Computed values

diffusion of the interstitial O along the coincidence interface of NiAl(110) with Ta-terminated WC-type TaN(0001) (13:20 coincidence cell, rotation angle 16.1°, TaN strained by 1.5% and -0.6%) was studied in r²SCAN (remark: this method missed its lab check; an idealized interface), where its segregation energy referenced to the identical defect in bulk NiAl (negative values favor segregation) equals -2.54 eV.
diffusion of the interstitial N along the coincidence interface of NiAl(110) with Si-terminated 3C-SiC(111) (matched at 10:14 surface cells, rotated by 10.9°, SiC strained by 1.4% and -0.6%) was studied in RPBE (remark: the same calculation in r2SCAN missed its lab check; an idealized interface), where its segregation energy referenced to the identical defect in bulk NiAl (negative values favor segregation) equals -2.67 eV.
diffusion of the pair of substitutional Cl and a vacancy on Ni sites along the Σ5 (210)[001] symmetric tilt grain boundary in CsCl-type NiAl was studied in GGA-PBEsol (remark: not checked against measurements), where its segregation energy referenced to the identical defect in bulk NiAl (negative values favor segregation) equals -1.65 eV.
diffusion of the Ni self-interstitial along the coincidence interface of NiAl(110) with O-terminated α-quartz SiO2(0001) (matched at 15:8 surface cells, rotated by 30°, SiO2 strained by 2.9% and 0.8%) was studied in GGA-PBEsol (remark: the same calculation in r2SCAN missed its lab check; an idealized interface; metastable, as the host can rebuild around the defect), where its segregation energy referenced to the identical defect in bulk NiAl (negative values favor segregation) equals -3.58 eV.